Calculated properties

When C54 TiSi2 (space group Fddd) is calculated with r²SCAN, the calculated density is 4.12 g/cc, the E_compound − E_competing phases is 25 meV per atom and the total DOS at the Fermi energy is 0.36 per eV per atom. As measured, it has a density of 4.043 g/cm³.
When HfSiSe (space group P4/nmm) is calculated with r2SCAN+rVV10, the magnetization M is 0.00 μB per atom.
When Ba2OsH6 (space group Fm-3m) is calculated with G0W0@r2SCAN, the calculated smallest vertical QP gap minus fundamental QP gap (G₀W₀ without e–h interaction) is 0.27 eV.
When LaPt2Sn2 (space group P21/m) is calculated with r²SCAN, the volume is 24.2 A^3/atom.
We ran r2SCAN+rVV10 on PbBrF (space group P4/nmm) and found that its K0 is 49 GPa.
We ran r²SCAN on Cs2MgPb (space group P4/nmm) and found that its volume is 54.0 A^3/atom.
We ran HSE on Li4SrBi2 (space group R-3m) and found that its calculated Eg (direct) is 1.31 eV.
We ran HSE on CsSbF6 (space group F-43m) and found that its magnetization M is 0.00 μB per atom.
We ran r2SCAN+rVV10 on Si4BC4S (space group P-3m1) and found that its volume is 11.1 A^3/atom.
We ran r2SCAN+rVV10 on RbTlHg2Br6 (space group P21/m) (treated as non-magnetic) and found that its volume is 32.2 A^3/atom.
We ran r2SCAN+rVV10 on LiCuNbBr7 (space group P1) and found that its volume is 26.7 A^3/atom.
We ran r²SCAN on Ca7LaRu (space group Cmcm) and found that its E_f is -0.07 eV atom⁻¹.
We ran AFQMC on cohesion (against r2SCAN) on NaBaBO3 (space group C2/m) and found that its AFQMC correction to E_coh is -0.07 eV atom⁻¹.
We ran r2SCAN+rVV10 on BaCaY2Te5 (space group Cmcm) and found that its volume is 34.7 A^3/atom.
When La2LuNiO6 (space group P21/c) is calculated with r²SCAN, the volume is 13.0 A^3/atom.
When Th3PaO8 (space group R-3m) is calculated with r²SCAN, the site magnetic moment (max.) is 0.70 μ_B.
We ran r²SCAN on RbAuS2 (space group Pmmm) and found that its volume is 28.2 A^3/atom.
When Rb2MnVF6 (space group Fm-3m) is calculated with GGA-PBE, the volume is 15.4 A^3/atom.
When CsBiGeS4 (space group P21) is calculated with r2SCAN+rVV10, the calculated density is 4.55 g/cc, the E_compound − E_competing phases is -19 meV per atom and the cohesive energy per atom is 3.61 eV atom⁻¹. Experiment gives CsBiGeS4 (monoclinic) a density of 4.482 g/cm³ (153 K, calculated from X-ray cell).
When CdZn(OH)4 (space group Pc) is calculated with r2SCAN+D4, the calculated density is 4.59 g/cc and the E_compound − E_competing phases is 34 meV per atom.
We ran HSE on RbAuF2 (space group R-3m) and found that its calculated Eg is 4.54 eV.
When SrV2O4 (space group C2/m) is calculated with GGA-PBE, the E_f is -2.41 eV atom⁻¹.
When LiPF6 (space group R-3) is calculated with an optimally tuned hybrid, the calculated Eg is 15.33 eV.
We ran GGA-PBE on Ta5Ge2C3 (space group R-3m) and found that its E_f is -0.49 eV atom⁻¹.